Simulation summary

| Compound | System | Method | Remark | Result |
|---|---|---|---|---|
| unsupported 4-cation-layer (001) slab cleaved from ferroelectric o-HfO<sub>2</sub> (Pca21) | polar axis c, with 1 × (F⁻ added on the positive face and O replaced by F on the negative face) per 26 Å² cell | r²SCAN+rVV10 | not checked against measurements | spacing between cation layers 1 and 2 (counted from the polarization's positive face) 2.377 Å; spacing between cation layers 2 and 3 (counted from the polarization's positive face) 2.516 Å; spacing between cation layers 3 and 4 (counted from the polarization's positive face) 2.481 Å |
| gallium mononitride (GaN) | calcium interstitial (Ca<sub>i</sub>), in the lowest form on its migration path | r2SCAN | not checked against measurements | relaxation volume (charge +2, Fermi level at the valence band top) 20.3 Å³; relaxation volume (charge +2, Fermi level at the conduction band bottom) 31.7 Å³ |
| amorphous In-Ga-Zn-O (In:Ga:Zn = 3:1:2) | O atom (of those within 4 Å) whose 1s level changes most at an O vacancy holding one H (charge -1; with two electrons trapped on metals) | LAK on r²SCAN geometries | such values missed their lab check; a learned potential made the glass; most sites may ionize in a larger cell; some sites include a lasting rearrangement of the glass; most sites are probably less stable than at charge +1 | size of the quadrupole coupling C_Q of ¹⁷O (mean over 10 sites) 3.58 MHz; size of the quadrupole coupling C_Q of ¹⁷O (lowest of 10 sites) 1.38 MHz; size of the quadrupole coupling C_Q of ¹⁷O (highest of 10 sites) 5.01 MHz; scatter (1σ) of the size of the quadrupole coupling C_Q of ¹⁷O (over 10 sites) 1.29 MHz |
| amorphous Al2SiO5 | one N2 molecule, at one cell's bottleneck, in a ring of 4 Al, 2 Si and 6 O atoms, centred 1.57 Å from the nearest atom of the undisturbed glass, closest contact N to O 2.40 Å | rev-vdW-DF2 on r²SCAN+rVV10 geometries | not checked against measurements; a learned potential made the glass; bonds of the glass change; a lower path may be missing | barrier to permeation (highest point of the easiest path through the glass, relative to the free gas) 3.10 eV; barrier to diffusion (highest point of the easiest path through the glass, relative to the lowest site) 2.90 eV |
| the gas-phase dissociation SeMe(SMe)⁺ → Se(SMe)⁺ + CH3 | - | ωB97M-V//ωB97X-D3(BJ) | not checked against measurements | dissociation energy at 0 K 2.93 eV |
| O interstitial in amorphous In-Zn-O (In:Zn = 5:1) | - | HISS | a learned potential made the glass; not checked against measurements, and a related check on crystals missed | standard deviation over sites of the transition level (0/-2) 0.18 eV; standard deviation over sites of the transition level above valence band (0/-2) 0.23 eV |
| Si(100)-(2×1) slab fully H-capped at the dimers, one H per dimer atom | etch step (*Si)2(*SiH)SiH + NH3(g) → (*Si)(*SiH)SiH(NH2) + *SiH (NH3 breaking the Si-Si back bond), 1.18 nm² cell | r²SCAN+rVV10 | - | length of the new Si-N bond in the product 1.71 Å; length of the new Si-H bond in the product 1.49 Å |
| second transition state in the aqueous cleavage of the Si-Si bond of SiH2(OH)-Si(SiH3)3 (a cluster model of silicon) by HF2⁻ | 3 further explicit waters, etchant at 1 mol/L, associative path; at this point: Si-Si breaks | B3LYP-D4/C-PCM | - | Si-Si distance (bond to the leaving group) 2.991 Å; magnitude of the imaginary frequency 34 cm-1 |
| gaseous CH2Br2 | name: dibromomethane | ωB97M-V//ωB97X-D3(BJ) | - | Br 4p share of the extra electron's orbital in the fragmented anion 98 %; root-mean-square radius of the extra electron's orbital in the fragmented anion 1.5 Å |
| bare Mo(110) | reaction [C5H14NSi]* + Mo(MeCp)(CO)2(NO) → MeCp* + [C5H14NSi]Mo(CO)2(NO)* (Mo(MeCp)(CO)2(NO) = dicarbonyl(methylcyclopentadienyl)(nitrosyl)molybdenum) at a full inhibitor layer of (dimethylamino)trimethylsilane (bound by SiMe3(NMe2) → SiC5H14N* + ½ H2; 2.0 per nm²), 1.54 nm² cell | rev-vdW-DF2//r²SCAN+rVV10 | not checked against measurements; from a constrained structure, not a true saddle | transition-state energy (relative to the separated reactants) 1.85 eV; activation barrier (from the adsorbed state) 2.28 eV |
| 4H-carborundum | germanium incorporated on the carbon sublattice (Ge<sub>C</sub>), 4H polytype, hexagonal (h) C site, charge +1, 1 unpaired electron, no free-carrier scattering, 1e20 defects/cm³ | HSE06 (partly with r²SCAN force constants) + T-matrix and Boltzmann transport | the same calculation in r2SCAN missed its lab check on dopants that give free carriers; the defect's scattering is probably a little low; leaves out scattering by the defect's spin or reorientation; rough, as its electronic state depends on the k-points; the force constants are rough | lattice thermal conductivity at 300 K (perpendicular to c) 145 W/(m K); lattice thermal conductivity at 300 K (along c) 142 W/(m K) |
| organosilicate glass (SiCOH) with 25% of the bridging O atoms replaced by CH<sub>2</sub> (Si<sub>32</sub>C<sub>16</sub>O<sub>48</sub>H<sub>32</sub> supercell) | one Ar atom, at one cell's lowest site, centred 2.85 Å from the nearest atom of the undisturbed glass, closest contact Ar to H 2.88 Å, at rest | r²SCAN+rVV10 | the glass is a bond-switching model | Bader charge of Ar 0.00 e; largest displacement of an atom of the glass 0.06 Å; strain energy of the glass 0.00 eV |